Simulation summary

ωB97M-V/C-PCM//B3LYP-D4 predicts that the breaking of the gallium–oxygen bond by HF in water in the Ga(OH)2(H2O)–OZn(OH)(H2O)2 cluster model of indium, gallium, zinc or tin oxide (for example IGZO or ITO) (3 further explicit waters, etchant at 1 mol/L, a path on which the metal first binds the new group) (remark: this method missed its lab check; includes the metal's uptake of water; the metal may hold too few waters; forms with a further bridge, which can be much lower, were left out) has a Gibbs energy of the reactant complex relative to the separated reactants (25 °C) of -20.8 kJ/mol, a Gibbs energy of the first transition state relative to the separated reactants (Ga-F forms, 25 °C) of 4.1 kJ/mol, a Gibbs energy of the intermediate relative to the separated reactants (with the bond whole and a new group other than water on the metal, 25 °C) of -22.3 kJ/mol, a Gibbs energy of the second transition state relative to the separated reactants (Ga-O breaks, 25 °C) of -6.7 kJ/mol and a Gibbs energy of the product complex relative to the separated reactants (25 °C) of -11.4 kJ/mol. r²SCAN ΔSCF on r²SCAN+rVV10 geometries gives a Si atom (in Cl2Si; bonded to 2 Cl, and to Ru of the surface) of reacted SiCl4 (split into Cl2Si (on Ru) and 2 × Cl (on Al and Ru)) on bare RuAl(110) surface (coverage 1.00 per nm²) (remark: not checked against measurements; other products may be lower) a core-level Si 2p3/2 binding-energy shift (relative to Si bonded to 4 Cl in gaseous SiCl4, after adding the adsorbate-free surface's work function) of -4.77 eV, an initial-state part of the Si 2p3/2 shift (relative to Si bonded to 4 Cl in gaseous SiCl4, after adding the adsorbate-free surface's work function) of -1.52 eV and a final-state (screening) part of the Si 2p3/2 shift (relative to Si bonded to 4 Cl in gaseous SiCl4, after adding the adsorbate-free surface's work function) of -3.25 eV. HSE06+rVV10 on r²SCAN+rVV10 geometries predicts that Au (single atom) / free-standing pristine 1L 1T-PtSe2 (remark: the same calculation in r2SCAN+rVV10 missed its lab check) has a binding energy (at its deepest site, against the free atom, positive if bound) of 1.36 eV and an energy relative to the free atom (at the transition state for passing through) of 1.10 eV. r2SCAN predicts that Si at the N position (Si(N)) in trigonal N1 Ta2 in P-31m, No. 162 (the lowest of the inequivalent sites) (remark: not checked against measurements) has a solution energy (against bulk Si and N2) of 5.15 eV. transition-state theory on rev-vdW-DF2//r²SCAN+rVV10 (no better than guessing on published processes) predicts that the initial uptake of Mo(CO)6 after the inhibitor 1,3-dimethylimidazol-2-ylidene (100 Pa; a full layer wherever it stays) on Mo(110) (bare) against a-Si3N4 terminated by NH2 at 4.3 per nm² and NH at 4.3 per nm² (precursor at 10 Pa) (remark: this method missed its lab check on sticking probabilities; first steps on ideal surfaces, not a film's selectivity; one patch of a glass that a learned potential made; the slab has a lower form; this approach missed its lab check on selectivity; uptake on Mo(110) may be too high) has a log10 of the uptake rate on Mo(110) over that on Si3N4 (150 °C) of -7.5, a log10 of the uptake rate on Mo(110) over that on Si3N4 (250 °C) of -6.7 and a log10 of the uptake rate on Mo(110) over that on Si3N4 (350 °C) of -6.2. LAK ΔSCF on r²SCAN geometries predicts that a hydroxyl's O at interstitial H (charge +1) in a-In-Ga-O (cation ratio In:Ga = 3:1) (remark: a learned potential made the glass; some sites aren't minima in HSE06; some sites include a lasting rearrangement of the glass) has a scatter (1σ) of the core-level O 1s binding-energy shift (over 16 sites) of 0.31 eV. HISS gives N_O in a-InGaZnO4 (cooling rate 270 K/ps) (at an O site originally bonded to Zn at 1.93 Å, In at 2.06 Å, In at 2.13 Å) (remark: a learned potential made the glass; not checked against measurements, and a related check on crystals missed; one site in one model) a reaction energy of filling the O vacancy (negative if favourable) (from ½N2, charge 0 when empty and -1 when filled, Fermi level at the conduction band minimum) of 1.04 eV and a reaction energy of filling the O vacancy (negative if favourable) (from ½N2, charge +2 when empty and -1 when filled, Fermi level at the conduction band minimum) of 0.67 eV. HSE06 predicts that a vacancy of Ga in beta-Ga2O3 in C2/m (charge -1, spin 1, on the Ga site with 4 O at a mean 1.84 Å, about C2h symmetry, nucleus: Ga with 6 O at 1.93 to 2.10 Å, 3.47 Å from the atom with the most spin, mean of 2 alike) (remark: the isotropic part lacks core polarization) has a principal ⁶⁹Ga hyperfine value (smallest in size) of -0.64 MHz, a principal ⁶⁹Ga hyperfine value (middle in size) of -1.14 MHz and a principal ⁶⁹Ga hyperfine value (largest in size) of -1.40 MHz. r²SCAN+rVV10 gives polar orthorhombic Hf0.5Zr0.5O2 (space group 29) with cation-site Al at 6.25% and compensating O vacancies on 1.56% of the O sublattice (clamped to the polar phase's (001) plane at -3% biaxial strain, in its own lowest orientation, one quasi-random Hf15Zr15Al2O63 cell) (remark: not checked against measurements) a calculated band gap (counting any defect levels) of 4.04 eV. harmonic transition-state theory on optB88-vdW//rev-vdW-DF2 predicts that CH2CCHCCH* dissociation into CH2CCH* and CHC* on Mo(111) (remark: the same calculation in rev-vdW-DF2 missed its lab check on barriers) has a log10 of the forward rate constant in s⁻¹ (200 °C) of 7.2, a log10 of the forward rate constant in s⁻¹ (300 °C) of 8.3, a log10 of the forward rate constant in s⁻¹ (400 °C) of 9.1, a log10 of the backward rate constant in s⁻¹ (300 °C, per site at unit coverages) of -0.5 and a log10 of the reaction probability per collision from the gas (300 °C) of 0.0. r²SCAN+rVV10//rev-vdW-DF2 predicts that the decomposition of surface-bound SiF(CH3)2 to surface-bound Si(CH3)2 and fluorine adatom on Ir(111) (remark: the same calculation in rev-vdW-DF2 missed its lab check) has an activation barrier from the adsorbed reactant of 1.29 eV. transition-state theory on optB88-vdW//r²SCAN+rVV10 gives the reaction [C2H3O2]* + Ta(NMe2)5 → NMe2* + [C2H3O2]Ta(NMe2)4* (Ta(NMe2)5 = pentakis(dimethylamido)tantalum) at a full inhibitor layer of acetic acid (bound by AcOH → C2H3O2* + ½ H2; 7.6 per nm²) on clean ruthenium (0001) surface (1.57 nm² cell, gas at 10 Pa) (remark: not checked against measurements; a surface atom is drawn up, over an unknown barrier; from a constrained structure, not a true saddle; the final products' energy is unknown; with estimated vibrations) a log10 of the net rate per site in s⁻¹, ignoring competing reactions (150 °C) of -77.8, a log10 of the net rate per site in s⁻¹, ignoring competing reactions (250 °C) of -64.2 and a log10 of the net rate per site in s⁻¹, ignoring competing reactions (350 °C) of -54.8.